ordered SnS0.25Se0.25Te0.5 [#160], +1.2% biaxial strain in the (11-20) plane by r2SCAN → a-axis length 4.365 Å, c lattice constant 44.06 Å, density ρ 5.817 g/cm^3, average nearest-neighbor distance ⟨dNN⟩ 2.934 Å, distance from selenium to the closest atom in its first coordination shell 2.876 Å, distance from Se to its farthest first-shell neighbor 3.280 Å
Cu2MgGeTe4 [#121] by vdW-DF-cx (remark: doubtful: it includes the strain energy of another functional's geometry) → formation enthalpy -0.19 eV/atom